Simulation summary

| Crystal | Space group | System | Theory | Energy of substitution [eV] |
|---|---|---|---|---|
| Al2NP | C222 | S substituting for P, under +0.8% of biaxial strain in the (110) plane (on the ordered crystal's own axes), 1 in 8 | r2SCAN meta-GGA | -1.24 |